- Pd₅Sb₂ (P6₃cm): r2SCAN meta-GGA D(EF) 0.32 per eV per atom
- BaRh₂InGa (P4/nmm): r2SCAN meta-GGA D(EF) 0.48 per eV per atom
- NiPtZn₂ (Fm3̄m): r2SCAN meta-GGA average Bader charge of Ni 0.02 e, average Bader charge of Pt -1.02 e, average Bader charge of Zn 0.50 e
- SrCaAuAs (F4̄3m): r2SCAN+rVV10 volume per atom 25 Å3/atom
- Sc₂IrAgC (P4/mmm): r2SCAN meta-GGA color coordinate L* 75, CIELAB a* (+ red, − green) -2, yellowness (b*) 10, CIELAB chroma 10
- SrAgZn₂ (R3m): r2SCAN meta-GGA luminous transmittance of a 10 nm thick film 48 %, width of the hyperbolic frequency range 0.00 eV, average interband ε₂ between 800 and 2500 nm 16
- ZrPdAs (Pmmn): r2SCAN meta-GGA distance between the nearest palladium and arsenic atoms 2.49 Å, distance between the nearest zirconium and arsenic atoms 2.75 Å
- MgTiF6 (Fm-3m): HSE06 hybrid DFT theoretical direct band gap 6.86 eV, bandgap calculated with spin–orbit coupling (SOC) 6.83 eV
- Ra₂ThS₄ (Pbam): r2SCAN+rVV10 conduction-band density-of-states effective mass 0.75 m0, CB effective density of states at 300 K 1.6e+19 cm^-3, energy separation to the next conduction band 0.26 eV, effective mass of holes 2.5 m0, density of states effective mass of holes 4.2 m0, 300 K effective density of valence-band states NV 2.1e+20 cm^-3
- CaMgCd₄ (C2/m): r2SCAN meta-GGA imaginary dielectric function ε2 (interband only) at 0.5 eV 70, imaginary dielectric function ε2 (interband only) at 0.75 eV 32, imaginary dielectric function ε2 (interband only) at 1 eV 22, imaginary dielectric function ε2 (interband only) at 1.25 eV 36, imaginary dielectric function ε2 (interband only) at 1.5 eV 28, imaginary dielectric function ε2 (interband only) at 2 eV 17
- CsFeI₃ (C2/c): r2SCAN+U+rVV10 net magnetic moment μ 0.0 μ_B/atom
- KCe₂Cl₄F₃ (Cmmm): r2SCAN+U net magnetic moment μ 0.2 μ_B/atom